DFT results

Crystal & Symmetry & System & Functional & Remark & Result \\
\hline
Be/O co-substituted B1-Al$_{0.75}$Sc$_{0.25}$N (Be on 2.08% of cation sites, O on 2.08% of anion sites) & - & zero stress, one Al$_{35}$Sc$_{12}$BeN$_{47}$O special quasirandom structure (SQS) & HSE06 on r2SCAN+rVV10 geometries & not checked against measurements & valence band offset relative to the wurtzite phase (anion-aligned) 1.06 eV; conduction-band offset relative to the wurtzite phase, aligned at the anions -0.66 eV \\
CH$_3$OH* → CH$_2$OH* + H* on Mo(110) precovered with 1.7 C$_6$H$_6$/nm² & - & lateral cell area: 1.75 nm² & r2SCAN+rVV10//rev-vdW-DF2 & the same calculation in rev-vdW-DF2 missed its lab check on clean surfaces' barriers; any barrier to entering the layer is left out & transition-state level on the energy profile, with the gas-phase reactant as zero -0.18 eV \\
gas-phase formation of MoCl$_2$I$_3$ and HCl from MoCl$_3$I$_2$ and HI by protonolysis & - & - & PW6B95-D3(BJ)//ωB97X-D3(BJ) & the same calculation in ωB97M-V missed its lab check on activation energies & activation enthalpy at 298 K relative to the separated reactants on the doublet surface 14.1 kJ mol⁻¹ \\
TiSi$_2$ (titanium silicide) & Cmcm, no. 63 & solute Ir atoms, chemical potentials bounded by the elemental phases or spontaneous vacancy formation, competing compounds not considered & r2SCAN meta-GGA & this method missed its lab check & activation energy for Ti-vacancy-mediated diffusion at equilibrium under Ti-rich conditions, referenced to the most stable site 10.12 eV; activation energy for Si-vacancy-mediated diffusion at equilibrium under Ti-rich conditions, referenced to the most stable site 1.45 eV; activation energy for Ti-vacancy-mediated diffusion at equilibrium under Si-rich conditions, referenced to the most stable site 6.59 eV; activation energy for Si-vacancy-mediated diffusion at equilibrium under Si-rich conditions, referenced to the most stable site 2.15 eV \\